Computed values

| Formula | Symmetry | Method | Bayesian error estimate σ for the adsorption energy of sulfur (BEEF-vdW) [eV] |
|---|---|---|---|
| (112)-oriented Cu3 Sc1 surface | I4/mmm, tetragonal | the study of adsorption in BEEF-vdW (on RPBE's structures) | 0.26 |